Simulation summary

At the HSE06 level, rhombohedral BiSbTe₂S [#160] shows a calculated minimum direct band gap of 0.64 eV.

At the r2SCAN level, the (102) face of tetragonal LaPd₂Sb₂ (lanthanum palladium antimonide) [#129] shows a surface energy per unit area of 0.86 J m-2.

At the r2SCAN level, the trigonal CsRb₂Ho(PO₄)₂(0001) surface [#164] shows a surface energy per unit area of 0.33 J m-2.

At the r2SCAN level, the (010) face of orthorhombic BaTi₂O₅ (barium titanium oxide) [#62] shows a surface energy per unit area of 0.84 J m-2.

At the r2SCAN level, NiAs-type PdTe shows a mean imaginary relative permittivity ε″ due to interband transitions in the 800–2500 nm range of 43.0, a mean absorption cross section per unit volume of a small sphere in water at wavelengths from 700 to 1350 nm of 3.3 μm² per μm³ and a mean absorption cross section per unit volume of a small sphere in water at wavelengths from 400 to 700 nm of 34.8 μm² per μm³.

At the r2SCAN+rVV10 level, MgTiIn2 [P4/mmm] shows an atomic volume of 20.0 Å3/atom.

At the r2SCAN level, the rhombohedral intermetallic La₃Cu₂(31̄2̄1) surface [#148] shows a surface energy per unit area of 0.84 J m-2.

At the r2SCAN+U level, rhodochrosite (MnCO₃) [#167] shows a calculated minimum direct band gap of 4.54 eV.

At the r2SCAN level, tetragonal Zr₂PdSb₃ (zirconium palladium antimonide) [#115] shows an atomic volume of 22.5 Å3/atom.

At the Boltzmann equation in the hybrid HSE06 level, beta-BiTaO₄ (temperature: 300) shows a direction-averaged lattice thermal conductivity κ_lat at 300 K from the HSE06 phonon BTE of 1.94 W/m·K, a smallest eigenvalue of κ_lat (HSE06, phonon BTE, T = 300 K) of 1.73 W/m·K, a lattice thermal conductivity anisotropy ratio κ_max/κ_min at 300 K (BTE, HSE06) of 1.28, a HSE06 mean relative line width of the phonon modes at 300 K from the Peierls-Boltzmann equation of 4.10 % and a coherence fraction κ_C/κ_L at 300 K (HSE06, BTE) of 32.73 %.

At the r2SCAN level, rhombohedral Sr₃SnN₃ (strontium tin nitride) [#148] shows a ΔH_f of -0.69 eV/atom.

According to r2SCAN+D4, orthorhombic Ge₂Te [#63] has an incompressibility of 33 GPa.

At the r2SCAN level, Sc4GaS2 [Cmcm] shows a density ρ of 3.80 g cm⁻³, a decomposition energy ΔE_d (compound minus competing phases) of 3 meV atom⁻¹, a cohesive energy of 5.00 eV/atom and a DOS at the Fermi level of 0.63 per eV per atom.

At the r2SCAN level, FeB-type ZrSi shows a ΔH_f of -0.98 eV/atom. In experiments on ZrSi (Pnma), the formation enthalpy is -37 kcal/mol (FeB type, 298 K).

According to r2SCAN, orthorhombic Ca₂ZnO₃ (calcium zinc oxide) [#36] has a r2SCAN Boltzmann-transport lattice thermal conductivity κ_l along the best-conducting direction at 300 K of 17.52 W/m·K.

At the r2SCAN level, hexagonal intermetallic LaMg₄Ni [#189] shows an atomic volume of 22.7 Å3/atom.